compound	case	method	remark	minimum Fe–Fe distance within the cluster [Å]	closest contact with a surface O atom [Å]	sum of the Bader charges of the cluster atoms [e]	μ_spin(cluster), Hirshfeld [μ_B]	energy to detach the cluster from the support with its shape held frozen (positive if bound) [eV]
cluster of 5 Fe atoms on the clean rutile TiO₂(110) surface	lowest-energy 2D structure, lying flat	r2SCAN+rVV10	depends on the slab's thickness	2.42	2.00	2.48	16.1	8.54